First-principles data

1. Hf3PdPtAuAl2Sb (P3m1, no. 156): r2SCANh calculated direct gap E_g^dir 0.84 eV, calculated SOC-corrected band gap 0.73 eV, volumetric mass density 10.96 g cm⁻³, energy relative to competing phases 50 meV/atom
2. Sr2In2S3 (I2_13, no. 199): r2SCAN+rVV10 net magnetization 0.0 μ_B/atom
3. ZnBeS2 (R3m, no. 160), (11-20) surface plane: r²SCAN specific surface energy 0.5 J/m^2
4. TiNbO4 (Aem2, no. 39): r²SCAN net magnetization 0.0 μ_B/atom
5. LaIn3(BO3)4 (R-3), neutral O vacancy, O-rich: HSE06 formation energy 5.5 eV
6. PdPbSi (P2_13, no. 198): r²SCAN formation energy -0.1 eV per atom
7. Rb2Sc6S9 (P-31m, no. 162): r²SCAN volumetric mass density 3.08 g cm⁻³, energy relative to competing phases 12 meV/atom, E_coh per atom 5.18 eV per atom, electronic DOS g(E_F) 0.30 per eV per atom
8. Sr8SiBi2Te3 (C2, no. 5): r2SCAN+rVV10 volumetric mass density 5.17 g cm⁻³, energy relative to competing phases 30 meV/atom, E_coh per atom 3.72 eV per atom
9. AgSi2P3 (Cc): r²SCAN volumetric mass density 3.67 g cm⁻³, energy relative to competing phases 8 meV/atom, E_coh per atom 3.88 eV per atom
10. KCa2La2Fe2TiSbO12 (P-1): r²SCAN formation energy -2.8 eV per atom
11. BiMn3(IO3)(SeO3)7 (P1, no. 1): HSE06 (remark: the magnetic order is undecided) largest local moment 2.60 Bohr magnetons, magnetisation μ_0M 0.00 T, ferromagnetic stabilization energy relative to the lowest competing magnetic order -1 meV per magnetic atom
12. Na26Li2Mg24RhBi25 (P4, no. 75): r2SCAN+rVV10 volume per atom 28 Å³/atom